Computed values

Within evGW0@r²SCAN, sodium octafluorotantalate (Na$_{3}$TaF$_{8}$) (space group #15) (biaxially strained by -1% in the (100) plane) is found to have a calculated band gap of 10.1 eV. B$_{2}$BiO$_{7}$PbSb (space group #146) (in the unit cell of BaBiSbB$_{2}$O$_{7}$) was studied in RS-DDH, where its calculated band gap equals 3.6 eV. Within HSE06 hybrid DFT, a nanosheet of ordered GeSe$_{0.5}$Te$_{0.5}$ (-1.5% uniaxial strain along the shortest lattice vector) is found to have a calculated band gap of 0.8 eV. Cl$_{6}$FeTl (space group #148) was studied in HSE06 hybrid DFT, where its calculated band gap equals 1.8 eV. HfO$_{4}$Ta (space group #129) (under 15 GPa) was studied in DFT (PBEsol), where its calculated band gap equals 0.0 eV. Cd$_{3}$Mg$_{2}$Se$_{3}$Te$_{2}$ (space group #160) (under 4 GPa) was studied in r2SCAN meta-GGA, where its calculated band gap equals 0.0 eV. Within rev-vdW-DF2, Mg4Ta4FeRu3Ni4 (space group P-43m) is found to have a calculated band gap of 0.0 eV. Within GLLB-SC, stillwellite-type lead borophosphate (under 6 GPa) is found to have a calculated band gap of 7.6 eV.